DFT results

According to PBEsol, trigonal VWS3Se (space group #156) (biaxial ε∥ = +1%, (0001) plane) has a magnetization M of 0.12 μB/atom.
According to LDA, CoPt2Cu (space group Pmmm) has a magnetization M of 0.62 μB/atom.
According to r²SCAN+SOC, Fe2O3 (space group R-3c) (remark: doubtful: the result may owe much to the strain of another method's geometry) has a magnetization M of 1.61 μB/atom. When it is measured, the saturation moment per atom is 0.002 μB (α (hematite), in a saturating field, along perpendicular to [111], weak ferromagnetic moment of canted antiferromagnet).
According to LDA, orthorhombic Mn<sub>2</sub>CoSn<sub>3</sub> (space group Cmmm) has a magnetization M of 0.77 μB/atom.
At the r²SCAN+rVV10 level, trigonal LiMn<sub>3</sub>S<sub>4</sub>F<sub>2</sub> (space group P-3m1) (+1% uniaxial strain along [11-20]) shows a magnetization M of 1.20 μB/atom.
At the PBEsol level, TiFe2Co2Au (space group Imm2) (remark: doubtful) shows a magnetization M of 0.99 μB/atom.
According to MN15-L, trigonal BaCoSiO<sub>6</sub> (space group P312) (remark: not the ground state) has a magnetization M of 0.33 μB/atom.
At the PBEsol level, cubic VRu<sub>2</sub>Si (space group Fm-3m) (at 10 GPa) (remark: not the ground state) shows a magnetization M of 0.18 μB/atom.
At the LDA level, Fe3Se (space group Cmcm) shows a magnetization M of 1.97 μB/atom.
At the AM05 level, Cd3FeCu2O6 (space group C2/m) shows a magnetization M of 0.29 μB/atom.
At the optB86b-vdW+SOC level, FeGe2 (space group Fmmm) shows a magnetization M of 0.00 μB/atom.
At the optB86b-vdW level, monoclinic Co<sub>4</sub>Ni<sub>2</sub>Pt<sub>3</sub> (space group C2/m) shows a magnetization M of 1.01 μB/atom.